Calculated properties

According to DFT (r2SCAN), the vacancy Frank partial in BAs (space group F-43m, #216) (Burgers vector b = 1/3⟨111⟩, dislocation line ∥ ⟨110⟩, stacking fault plane (111), most stable core found, periodic dipole array, core–core distance 14 Å) (remark: not checked against measurements; a split core, whose energy depends on the cell) has an E_core (r_c = b, mean of As and B cores) of 1.143 eV/Å and an average line energy of the As- and B-terminated dislocation cores, sum of core, elastic strain and fault terms of 1.545 eV/Å.
According to DFT (r2SCAN), the interstitial-type Frank partial dislocation in Si (space group Fd-3m, #227) (Burgers vector 1/3⟨111⟩, line along ⟨110⟩, fault plane (111), core structure: 5/7 ring, with every atom fourfold, dipole array with cores 19 Å apart) (remark: not checked against measurements) has a dislocation core energy per unit length (core radius r_c = b) of 0.783 eV/Å, an E_core + E_el + E_SF per unit length of dislocation of 1.090 eV/Å, a Kb²/4π of 0.439 eV/Å and a ΔV/L of the dislocation of 0.3 Å³/Å.